Simulation summary

Ga₂Ir₅La₂ in R3̄m by r²SCAN → elastic stiffness constant C11 300 GPa, elastic stiffness constant C12 116 GPa, elastic stiffness constant C13 130 GPa, elastic stiffness constant C33 310 GPa, elastic stiffness constant C44 67.6 GPa, elastic stiffness constant C14 8.8 GPa